Relaxed structures from a DFT study of W on Au's site at the 1/2⟨110⟩ edge dislocation in Au (Fm-3m)

They can include metastable forms and reference structures, such as a clean host or a free molecule. Learned potentials proposed many of the starting structures, and made any amorphous part.

The defect in the perfect supercell (Au287W), relaxed in PBEsol with the first 48 atoms held:
288
Lattice="23.0967 0 0 11.5484 21.2157 0 0 0 10.0012" pbc="T T T"
Au 5.774 7.072 0
Au 8.661 7.072 0
Au 11.548 7.072 0
Au 14.436 7.072 0
Au 10.105 2.357 0.833
Au 18.766 9.429 0.833
Au 21.653 9.429 0.833
Au 24.54 9.429 0.833
Au 21.653 16.501 0.833
Au 8.661 4.715 1.667
Au 11.548 4.715 1.667
Au 20.21 11.787 1.667
Au 23.097 11.787 1.667
Au 10.105 0 2.5
Au 7.218 7.072 2.5
Au 10.105 7.072 2.5
Au 12.992 7.072 2.5
Au 21.653 14.144 2.5
Au 17.323 9.429 3.334
Au 20.21 9.429 3.334
Au 23.097 9.429 3.334
Au 25.984 9.429 3.334
Au 10.105 4.715 4.167
Au 21.653 11.787 4.167
Au 5.774 7.072 5.001
Au 8.661 7.072 5.001
Au 11.548 7.072 5.001
Au 14.436 7.072 5.001
Au 10.105 2.357 5.834
Au 18.766 9.429 5.834
Au 21.653 9.429 5.834
Au 24.54 9.429 5.834
Au 21.653 16.501 5.834
Au 8.661 4.715 6.668
Au 11.548 4.715 6.668
Au 20.21 11.787 6.668
Au 23.097 11.787 6.668
Au 10.105 0 7.501
Au 7.218 7.072 7.501
Au 10.105 7.072 7.501
Au 12.992 7.072 7.501
Au 21.653 14.144 7.501
Au 17.323 9.429 8.334
Au 20.21 9.429 8.334
Au 23.097 9.429 8.334
Au 25.984 9.429 8.334
Au 10.105 4.715 9.168
Au 21.653 11.787 9.168
Au 8.661 -0.001 0
Au 11.55 0 0
Au 17.325 7.068 0
Au 20.21 7.069 0.001
Au 23.096 7.069 0.001
Au 25.982 7.069 0
Au 17.325 14.144 -0.001
Au 20.21 14.145 -0.001
Au 23.097 14.144 0
Au 25.983 14.144 -0.001
Au 14.426 21.209 0.001
Au 17.319 21.211 0
Au 25.989 21.213 0.002
Au 28.881 21.211 0.003
Au 1.436 2.342 0.834
Au 18.775 2.342 0.834
Au 21.653 2.345 0.836
Au 4.328 2.353 0.835
Au 7.217 2.356 0.834
Au 12.993 2.356 0.834
Au 15.881 2.355 0.836
Au 7.218 9.431 0.832
Au 10.105 9.431 0.833
Au 12.991 9.431 0.832
Au 15.881 9.426 0.833
Au 27.426 9.426 0.833
Au 10.102 16.54 0.797
Au 13.021 16.48 0.843
Au 15.886 16.502 0.832
Au 18.767 16.502 0.833
Au 24.54 16.502 0.835
Au 27.421 16.503 0.834
Au 30.284 16.479 0.845
Au 11.521 18.859 1.633
Au 31.784 18.854 1.629
Au 2.887 4.713 1.668
Au 5.772 4.713 1.668
Au 14.436 4.713 1.668
Au 17.322 4.713 1.668
Au 20.211 4.709 1.668
Au 23.096 4.709 1.669
Au 8.663 11.79 1.665
Au 11.547 11.791 1.665
Au 14.437 11.784 1.664
Au 17.323 11.787 1.666
Au 25.984 11.787 1.667
Au 28.87 11.784 1.665
Au 14.425 18.855 1.661
Au 17.319 18.858 1.669
Au 20.209 18.858 1.667
Au 23.098 18.858 1.666
Au 25.988 18.859 1.67
Au 28.88 18.857 1.664
Au 7.217 0 2.5
Au 12.995 0 2.5
Au 15.883 -0.001 2.5
Au 21.653 0.022 2.542
Au 4.332 7.073 2.502
Au 15.878 7.072 2.502
Au 18.767 7.07 2.5
Au 21.653 7.072 2.499
Au 24.54 7.071 2.5
Au 12.993 14.138 2.501
Au 15.878 14.145 2.5
Au 18.766 14.145 2.5
Au 24.541 14.145 2.5
Au 27.427 14.146 2.5
Au 30.312 14.136 2.503
Au 10.104 14.158 2.488
Au 12.983 21.208 2.503
Au 15.876 21.213 2.498
Au 30.326 21.209 2.502
Au 2.887 2.355 3.332
Au 5.774 2.356 3.335
Au 8.661 2.358 3.334
Au 11.549 2.358 3.333
Au 14.437 2.356 3.336
Au 17.325 2.354 3.332
Au 20.207 2.362 3.343
Au 23.099 2.36 3.342
Au 5.775 9.43 3.334
Au 8.661 9.429 3.332
Au 11.549 9.429 3.333
Au 14.436 9.43 3.334
Au 11.55 16.507 3.311
Au 14.436 16.506 3.341
Au 17.322 16.502 3.335
Au 20.21 16.502 3.335
Au 23.097 16.501 3.334
Au 25.984 16.503 3.337
Au 28.869 16.505 3.344
Au 31.755 16.505 3.314
Au 4.33 4.713 4.169
Au 7.218 4.715 4.168
Au 12.992 4.715 4.168
Au 15.88 4.713 4.169
Au 18.765 4.716 4.169
Au 21.653 4.716 4.171
Au 24.539 4.716 4.168
Au 7.219 11.785 4.168
Au 10.105 11.784 4.165
Au 12.993 11.785 4.167
Au 15.878 11.789 4.166
Au 18.766 11.786 4.167
Au 24.54 11.786 4.167
Au 27.428 11.788 4.166
Au 12.977 18.858 4.169
Au 15.871 18.858 4.167
Au 18.766 18.858 4.168
Au 21.653 18.858 4.168
Au 24.54 18.859 4.168
Au 27.434 18.86 4.17
Au 30.328 18.859 4.168
Au 33.2 18.858 4.167
Au 5.774 -0.001 4.999
Au 8.661 0 5
Au 11.549 0 5
Au 14.435 0 5.001
Au 17.323 7.071 5.001
Au 20.21 7.071 5.002
Au 23.097 7.072 5.003
Au 25.983 7.07 5
Au 8.659 14.141 4.994
Au 11.55 14.14 4.993
Au 14.433 14.148 5.004
Au 17.32 14.145 5
Au 20.208 14.143 5.001
Au 23.096 14.143 5.001
Au 25.984 14.145 5.001
Au 28.871 14.146 5.003
Au 11.55 21.211 5.022
Au 14.437 21.213 4.993
Au 28.87 21.213 4.995
Au 31.756 21.21 5.024
Au 21.654 2.343 5.848
Au 1.446 2.364 5.833
Au 4.331 2.356 5.836
Au 7.218 2.356 5.835
Au 12.992 2.357 5.835
Au 15.879 2.357 5.836
Au 18.765 2.363 5.834
Au 7.219 9.43 5.834
Au 10.106 9.429 5.835
Au 12.992 9.431 5.834
Au 15.88 9.429 5.832
Au 27.426 9.428 5.832
Au 10.103 16.481 5.793
Au 12.979 16.509 5.834
Au 15.873 16.503 5.836
Au 18.763 16.502 5.835
Au 24.542 16.501 5.836
Au 27.429 16.504 5.838
Au 30.322 16.509 5.834
Au 2.889 4.717 6.67
Au 5.774 4.714 6.669
Au 14.435 4.715 6.669
Au 17.321 4.718 6.671
Au 20.212 4.71 6.67
Au 23.096 4.71 6.671
Au 8.663 11.792 6.667
Au 11.548 11.792 6.668
Au 14.436 11.789 6.667
Au 17.322 11.789 6.667
Au 25.985 11.788 6.667
Au 28.871 11.788 6.666
Au 11.518 18.862 6.705
Au 14.424 18.861 6.674
Au 17.317 18.858 6.666
Au 20.209 18.858 6.669
Au 23.098 18.858 6.669
Au 25.986 18.859 6.668
Au 28.879 18.862 6.675
Au 31.781 18.86 6.705
Au 1.471 0.021 7.491
Au 4.336 -0.002 7.502
Au 7.218 -0.002 7.501
Au 12.991 -0.001 7.503
Au 15.872 0 7.503
Au 18.736 0.022 7.493
Au 4.333 7.075 7.502
Au 15.878 7.076 7.502
Au 18.767 7.07 7.502
Au 21.653 7.07 7.502
Au 24.54 7.07 7.503
Au 15.876 14.147 7.501
Au 18.764 14.146 7.501
Au 24.541 14.145 7.501
Au 27.43 14.148 7.5
Au 10.105 14.156 7.5
Au 12.983 14.16 7.501
Au 30.322 14.159 7.502
Au 33.201 21.177 7.54
Au 20.211 2.344 8.339
Au 23.095 2.344 8.339
Au 2.892 2.363 8.341
Au 5.776 2.357 8.336
Au 8.661 2.357 8.335
Au 11.547 2.357 8.335
Au 14.433 2.357 8.336
Au 17.318 2.364 8.341
Au 5.777 9.432 8.334
Au 8.662 9.432 8.333
Au 11.548 9.432 8.334
Au 14.433 9.433 8.335
Au 11.519 16.543 8.34
Au 14.423 16.507 8.333
Au 17.317 16.505 8.334
Au 20.208 16.502 8.334
Au 23.098 16.501 8.335
Au 25.988 16.505 8.336
Au 28.88 16.507 8.336
Au 31.779 16.542 8.339
Au 4.332 4.716 9.17
Au 7.218 4.715 9.169
Au 12.991 4.715 9.169
Au 15.877 4.716 9.171
Au 18.769 4.708 9.171
Au 21.654 4.71 9.17
Au 24.537 4.708 9.171
Au 7.221 11.793 9.165
Au 10.104 11.791 9.167
Au 12.989 11.794 9.165
Au 15.881 11.784 9.166
Au 18.767 11.787 9.167
Au 24.54 11.786 9.168
Au 27.426 11.784 9.166
Au 12.94 18.858 9.172
Au 15.863 18.857 9.168
Au 18.762 18.858 9.167
Au 21.654 18.858 9.168
Au 24.544 18.858 9.17
Au 27.441 18.859 9.169
Au 30.359 18.86 9.166
W 33.2 18.857 9.17
Au 14.44 14.138 9.996
Au 28.866 14.138 9.996
Au 8.662 14.157 9.998
Au 11.546 14.157 9.998
Au 11.527 21.178 9.998
Au 31.784 21.174 9.998
